DFT results

VSrTlS₄ (space group P2₁/m) was studied in HSE06, where its calculated smallest direct gap equals 2.39 eV, its calculated E_gap with SO coupling equals 2.35 eV and its calculated minimum direct band gap with spin-orbit coupling equals 2.38 eV.
SnBa₂S₄ (space group Pna2₁) was studied in HSE06, where its calculated smallest direct gap equals 3.51 eV, its calculated E_gap with SO coupling equals 3.49 eV and its calculated minimum direct band gap with spin-orbit coupling equals 3.49 eV.